DFT results

c-boron arsenide, interstitial O, neutral defects at 1e20 cm⁻³ | HSE06 (partly with r2SCAN force constants) + T-matrix and Boltzmann transport (remark: the same calculation in r2SCAN missed its lab check; from a small supercell, whose images affect the defect strongly; rough, as an atom is too loosely held to be harmonic) | phonon thermal conductivity at 200 K: 302 W/(m K) | phonon thermal conductivity at 400 K: 192 W/(m K) | phonon thermal conductivity at 600 K: 152 W/(m K)
AlSb (space group F-43m), 30° Shockley partial, Burgers vector 1/6⟨112⟩, line along ⟨110⟩, glide plane (111), core structure: glide set, with its core atoms paired along the line, dipole array with cores 21 Å apart | HSE06 on r2SCAN geometries (remark: not checked against measurements) | total energy per unit length of dislocation line, E_core + Eel + ESF, Al/Sb core average: 0.319 eV/Å
the reaction MoBr2* → MoBr* + Br* on Mo/N-terminated β-Mo2N(001) | rev-vdW-DF2 (remark: this method puts whole depositions too far uphill) | ΔE_rxn (species adsorbed separately): 0.09 eV
splitting of a free AsOBr3 molecule into neutral AsOBr2 and Br fragments | PBE0-D3(BJ)//ωB97X-D3(BJ) (remark: not checked against measurements) | D_0: 2.19 eV